DFT results

TaSn2Tl3S6 (C2/m, no. 12) by r²SCAN+rVV10 -> nearest neighbours (Ta–S) 2.47 Å, nearest neighbours (Sn–S) 2.79 Å, nearest neighbours (Tl–S) 3.08 Å
Sn3In7 (C2/m, no. 12) by DFT (r2SCAN) -> nearest neighbours (In–Sn) 3.00 Å, nearest neighbours (In–In) 3.10 Å